First-principles data

Formula  Space group  Case  Theory  Result  lab value
pyrite-type RuO2  -  (100) surface plane  r²SCAN  E_vac − EF 5.2 eV  RuO2 (P42/mnm): work function 4.9 eV
Cs4OAt2  Pbam, No. 55  -  r2SCAN+rVV10  calculated density 4.86 g/cc; energy above the convex hull of competing phases 89 meV atom⁻¹  -